First-principles data

Q: What does G₀W₀@r²SCAN give for amorphous In-Ga-Zn oxide (In:Ga:Zn = 2:2:1) (remark: a learned potential made the glass; larger cells give narrower gaps)?
A: The theoretical Eg (incl. band tails) is 2.97 eV.

Task: estimate the r²SCAN+rVV10 result for HNMe2 adsorbed on a free sheet of graphene (molecular adsorption, coverage 0.77 nm⁻²).
Answer: net QTAIM charge of the adsorbate 0.01 e and change in work function on adsorption (ΔΦ) -0.29 eV

Q: What does r²SCAN+rVV10 give for the etch step *RuO2 + *Cl → RuO2Cl(g) (the Ru is an adatom, and takes Cl from the terrace) on Ru(0001) with its terrace covered by 1.0 Cl per nm² (1.01 nm² slab cell) (remark: not checked against measurements; a structure isn't fully relaxed)?
A: The E_rxn to the adsorbed product state is 0.95 eV.

Task: estimate the ωB97M-V/C-PCM//B3LYP-D4 result for the aqueous oxidation of the Si-Si bond of SiF-Si at a corner of a ten-atom cage cut from silicon and capped with H, as on a (111) face (a cluster model of silicon) by HO2⁻ (3 extra explicit H2O, [etchant] = 1 M, multistep oxidation pathway) (remark: this method missed its lab check).
Answer: ΔG(separated reactants → reactant complex) at 25 °C 26.1 kJ/mol, first transition-state free energy with respect to infinitely separated reactants (silicon–oxygen bond formation and hydrogen transfer, 25 °C) 43.8 kJ/mol, ΔG of the first intermediate (adduct) vs. separated reactants at 25 °C -17.2 kJ/mol, Gibbs free energy change at 25 °C from the separated reactants to the second intermediate, with the bond broken and a new group bonded to the central atom -3.7 kJ/mol, Gibbs energy of the third transition state relative to the separated reactants (Si-O forms, O-O breaks and H transfer, 25 °C) 45.7 kJ/mol and Gibbs free energy of the product complex relative to the separated reactants at 25 °C -512.4 kJ/mol

Task: estimate the HSE06-D3(BJ)//r²SCAN+rVV10 result for the reaction Cl* + H* → HCl(g) (recombinative desorption) at the two atoms of one dimer (Si-Cl and Si-H) on otherwise clean Si(001)-2×1 with one C atom occupying the closest equivalent top site that is not bonded to the site (in-plane supercell area 2.36 nm²) (remark: not checked against measurements).
Answer: net reaction energy to the desorbed, separated products 2.86 eV

Task: estimate the PBE0-D3(BJ)//ωB97X-D3(BJ) result for the gas-phase dissociative electron attachment e⁻ + Cu(NMe2)2 → Cu(NMe2)⁻ + NMe2 (remark: not checked against measurements).
Answer: thermochemical threshold Eth(0 K) 1.78 eV

Q: What does HSE06-D3(BJ)//r²SCAN+rVV10 with a ωB97M-V cluster correction give for the etch step (*O)3Si(OH) + HF(g) + H2O(g) → (*O)2SiF(OH) + *OH + H2O(g) (HF breaking the Si-O back bond, with H2O as the proton's relay) on amorphous SiO2 with 1.4 free OH per nm² (at the Si that starts bonded to O at 1.62, O at 1.63, O at 1.65 and O at 1.66 Å, whose 1.66 Å bond breaks, 1.45 nm² cell) (remark: not checked against measurements; one patch of a glass that a learned potential made; one site of one small amorphous model; other bonds change too; the surface is metastable, as it has a lower form)?
A: The ΔE (separated reactants → separated products) is -2.01 eV and the desorption energy of the gas-phase product is 0.60 eV.

Q: What does TASK on r²SCAN geometries give for As-doped Si3Ge (P-4m2, 2.08% of Si sites substituted, 7.5×10²⁰ cm⁻³) (ordered alloy, periodic array of neutral dopants, site beside 2 Si and 2 Ge, at the undoped r2SCAN lattice, site symmetry mm2, no spin-orbit coupling) (remark: not checked against measurements; another form is close in energy, and other methods may prefer it)?
A: The scattering potential of the dopant for conduction electrons (product of cell volume and r.m.s. matrix element, wave vector change 0.57 Å⁻¹, 0.21 eV from the band edge) is 19 eV Å³.

Task: estimate the DD-r²SCAN + one-dimensional multiphonon theory with HSE06 coupling result for a F_i center in zinc-blende Si0.5Ge0.5 (chemically ordered alloy, total spin moment of 0 μ_B in the +1 charge state and 1 μ_B in the 0 charge state) (remark: the same atoms are lower as another defect; one charge is never the lowest (negative U); from an extrapolated curve; near or past the s-wave limit, so it only shows fast capture; such values missed their lab check badly, and real capture can be far faster).
Answer: electron capture cross-section σn at room temperature via direct multiphonon emission, defect charge q = +1 before capture 1.9e-13 cm²

Task: estimate the r²SCAN + Boltzmann transport with a constant mean free path result for rhombohedral ScIr3Si7 (No. 167) (crystal structure from r2SCAN) (remark: not checked against measurements; its Fermi surface is small, so slight doping could change this greatly).
Answer: orbital contribution to the transverse MR ratio (3-axis avg., B·λ = 100 T·nm) 2.4 %, orbital contribution to the transverse MR ratio (3-axis avg., B·λ = 1000 T·nm) 170 %, orbital contribution to the longitudinal magnetoresistance at Bλ = 100 T nm, averaged over x, y and z 0.46 % and orbital contribution to the longitudinal magnetoresistance at Bλ = 1000 T nm, averaged over x, y and z 11 %

Q: What does LC-ωPBE-D3(BJ)/SMD//B3LYP-D4 give for the reaction of W(O)2(OH)(OW(O)2(OH)) with HBr in water to yield W(O)2Br(OH) and W(O)2(OH)2 (pure water as a continuum only, non-dissociated solutes at 1 mol/L) (remark: checked against only a few measurements)?
A: The G(products) − G(reactants) at 25 °C is 3.7 kJ/mol.

Q: What does DFT-r2SCAN give for an O atom (neighbours Zn at 2.06 Å (which has 5 O), In at 2.12 Å (4 O), In at 2.19 Å (5 O), In at 2.26 Å (6 O); 2.67 Å from the defect) at an O vacancy (charge +1; the missing O was bonded to 3 In; nearest metals In at 2.1 Å, In at 2.2 Å, In at 2.3 Å, Ga at 3.0 Å and Ga at 3.4 Å) in amorphous multicomponent oxide with In, Ga and Zn cations in a mole ratio of 3:2:1 (remark: not checked against measurements; a learned potential made the glass; it may ionize in a larger cell; this form is never the stable one in HSE06)?
A: The contact hyperfine parameter for O-17 is -50.6 MHz, the ¹⁷O hyperfine principal value (smallest in magnitude) is -39.3 MHz, the principal ¹⁷O hyperfine coupling constant of intermediate magnitude is -39.5 MHz and the principal ¹⁷O hyperfine coupling constant of largest magnitude is -73.1 MHz.

Q: What does DFT (LDA) give for ZrO2:(Y,F) in the polar Pca2₁ phase, 6.25% cation-site Y and 3.12% anion-site F (zero pressure, one Zr30Y2O62F2 SQS) (remark: not checked against measurements)?
A: The BH is 220 GPa and the shear modulus (Voigt–Reuss–Hill average) is 106 GPa.

Q: What does DFT-PBEsol give for the FCC Au grain boundary (Σ9, asymmetric tilt, axis [1-10], planes (111)/(-1-15)) (remark: the same calculation in r2SCAN missed its lab check; may depend on the cell's size)?
A: The GB energy is 0.429 J m-2.

Task: estimate the DFT-r2SCAN result for an extra C atom in amorphous Ru50Ta50 (in one cell, at the most stable site, with nearby atoms Ru 2.11, Ta 2.13, Ru 2.15, Ta 2.15, Ta 2.19, Ta 2.26 Å away) (remark: a learned potential made the glass).
Answer: lowest of the three C vibrational frequencies with host atoms fixed 516 cm⁻¹, rigid-host ν_vib(C) for the middle of the three modes 627 cm⁻¹ and highest of the three normal-mode frequencies of carbon in a rigid host 641 cm⁻¹

Task: estimate the DFT-PBEsol result for orthorhombic LaAu (No. 63) (relaxed using the r2SCAN functional, a the shortest axis and b the longest).
Answer: Fermi velocity averaged over the Fermi surface 5.28 ×10⁵ m/s

Task: estimate the DFT-r2SCAN result for Ni_i in amorphous Ni60Nb40 (inserted into the largest voids, then relaxed, average over sites) (remark: a learned potential made the glass).
Answer: Bader charge of Ni at its equilibrium site -0.61 e, Bader atomic volume of Ni in the relaxed resting position 12.7 Å³, m_Ni at the local minimum 0.0 Bohr magnetons and relaxed NN distance around Ni 2.35 Å

Task: estimate the RPBE ΔSCF on r²SCAN+rVV10 geometries result for a C atom (bonded to 3 H and N) of intact adsorbed MeNHNH2 on bare Cu(111) (coverage 1.14 per nm²) (remark: not checked against measurements; the hole is probably overscreened in this small cell).
Answer: core-level C 1s binding-energy shift (relative to C bonded to 3 H and N in gaseous MeNHNH2, after adding the adsorbate-free surface's work function) -0.39 eV

Q: What does DFT-HSE06 give for a Si dangling bond with mixed back-bonding (two C, one N) near nitrided-SiO2-covered 4H-SiC(11-20) (0.7 Å on the 4H-SiC side of interface 1) (remark: one site in one model; this method failed its lab check)?
A: The optical transition level for charge 0 → -1 above EV of 4H-SiC is 3.53 eV, the Franck-Condon relaxation energy in charge state -1 after the vertical transition from 0 is 0.77 eV, the optical transition level for charge -1 → 0 above EV of 4H-SiC is 1.82 eV, the Franck-Condon relaxation energy in charge state 0 after the vertical transition from -1 is 0.95 eV and the mass-weighted structural difference between the equilibrium geometries in charge states 0 and -1 is 1.7 amu^½ Å.

Q: What does r²SCAN on r²SCAN+rVV10 geometries give for intact adsorbed Cl2 on O-covered Ir(111) (0.25 ML, fcc sites, 2×2) (at a coverage of 0.98/nm²) (remark: at best metastable, as a reacted form is lower)?
A: The work function of the adsorbate-covered surface is 6.13 eV.

Task: estimate the DFT (LDA) result for the perovskite phase of NaTaO3 (Pnma phase, (001) film biaxially strained by -2%, pseudocubic setting with a ≤ b) (remark: not checked against measurements).
Answer: lattice parameter along the a axis 3.770 Å, unit-cell edge length b 3.770 Å, unit-cell edge length c 3.891 Å, cell volume per formula unit 55.30 Å³ and mean interoctahedral B–X–B bond angle 152.7 °

Q: What does HSE06 + Boltzmann transport with a constant mean free path give for tetragonal WSi2 (I4/mmm) (r2SCAN structure) (remark: not checked against measurements)?
A: The orbital contribution to the transverse MR ratio (3-axis avg., B·λ = 100 T·nm) is 0.41 %, the orbital contribution to the transverse MR ratio (3-axis avg., B·λ = 1000 T·nm) is 27 %, the orbital contribution to the longitudinal magnetoresistance at Bλ = 100 T nm, averaged over x, y and z is 0.010 % and the orbital contribution to the longitudinal magnetoresistance at Bλ = 1000 T nm, averaged over x, y and z is 0.44 %.

Q: What does ωB97M-V//ωB97X-D3(BJ) give for the gas-phase dissociative ionization e⁻ + TiCp2Me → TiCp2 + CH3⁺ + 2 e⁻ (remark: not checked against measurements)?
A: The thermochemical threshold Eth(0 K) is 11.82 eV.

Task: estimate the DFT-PBEsol result for randomly distributed substitutional Si on W sites in tetragonal W2N (ditungsten nitride) (No. 141) (3.1 defects per 100 lattice sites, i.e. 5% of the W sublattice) (remark: many defects may have changed form on relaxing).
Answer: typical nearest-neighbor distance d(Si–Si) 3.74 Å, typical shortest Si–N distance for each Si atom 1.81 Å, typical shortest Si–W distance for each Si atom 2.47 Å, typical nearest-neighbor distance d(N–N) 2.80 Å, typical shortest N–W distance for each N atom 2.09 Å and typical nearest-neighbor distance d(W–W) 2.72 Å

Task: estimate the LAK on r²SCAN geometries result for a Zn atom (bonded to 4 O; 2.86 Å from the defect) at interstitial H (charge -1; as H on metal; nearest metals Zn at 1.6 Å, Zn at 1.7 Å, Zn at 2.5 Å, Zn at 2.9 Å and Zn at 3.1 Å) in amorphous InGaZnO4 of low density (5.53 g/cm³) (remark: such values missed their lab check; a learned potential made the glass; usually not the lowest form at this charge; includes a lasting rearrangement of the glass).
Answer: nuclear quadrupole coupling constant C_Q of ⁶⁷Zn 20.3 MHz

Q: What does TASK on r²SCAN+rVV10 geometries give for phosphorus-doped 2H-MoSe2 (P63/mmc) at a doping level of 5.0×10²⁰ atoms/cm³ (1.56% Se-site substitution) (layered crystal in bulk form, neutral dopant superlattice, r2SCAN+rVV10 cell parameters of the undoped host, SOC excluded) (remark: the same calculation in HSE06 missed its lab check)?
A: The hole optical mass from rigid-band filling of the pure host to the same carrier concentration is 0.947 m_e and the unscreened plasma energy of the undoped host in the rigid-band approximation at the same hole concentration is 0.857 eV.

Q: What does PBE0-D3(BJ)//ωB97X-D3(BJ) give for the gas-phase dissociative electron attachment e⁻ + PMe2(NCO) → PMe(NCO) + CH3⁻ (remark: not checked against measurements)?
A: The thermochemical threshold Eth(0 K) is 3.01 eV.

Q: What does B2GP-PLYP-D3(BJ)//ωB97X-D3(BJ) give for gaseous MoMe5 (name: pentamethylmolybdenum) (remark: not checked against measurements; spin-contaminated)?
A: The vertical electron affinity is 0.12 eV.

Q: What does DFT-PBEsol give for a vacancy on Sn's site in rutile SnO2 (P42/mnm) (charge -4) (remark: a lower structure may have been missed; this charge state may not be the stable one)?
A: The distance of the 2 nearest-neighbour O atoms from the vacant lattice site is 2.11 Å and the radial distance r from the vacancy to its 3rd to 6th nearest oxygen atoms is 2.23 Å.

Q: What does DFT-HSE06 give for the fluorine-on-oxygen substitutional defect in amorphous indium-gallium-zinc oxide (In:Ga:Zn molar ratio of 1:2:1) (site: O, original coordination: 3 Ga (1.82, 1.85, 2.09 Å), Fermi level: CBM, reference states: ½F2 and ½O2) (remark: a learned potential made the glass; not checked against measurements; one site in one model)?
A: The defect formation energy E^f[X^q] for q = +1 is -0.54 eV.

Task: estimate the r²SCAN+rVV10 result for interstitial F at the coincidence interface of Pnma NiSi(010) with two sheets of graphene (most stable site, one solute atom per 1.13 nm², matched at 4:21 surface cells, rotated by 12.6°, graphene strained by 2.4% and 1%) (remark: an idealized interface, with no sites tried inside the graphene).
Answer: nearest Si neighbor distance of the F solute 1.60 Å, F solute charge from Bader analysis -0.92 e and V_Vor(F solute) 18.2 Å³

Q: What does r²SCAN+rVV10 give for a free-standing (001) film of 3 cation layers cut from polar orthorhombic (Pca21) ZrO2 (polar axis c, with 2 H2O taken up on each face and 1 × (H⁺ taken off on the positive face and H⁺ added on the negative face) per 27 Å² cell) (remark: not checked against measurements; rough, as the bare film leaves this phase)?
A: The total adsorption energy E_ads of H2O per cell, referenced to the clean film (negative = exothermic) is -6.250 eV.